DFT results

Within PBE+D3, a nanosheet of CdS3Sn (remark: doubtful) is found to have an E_vac − E_F of 6.56 eV.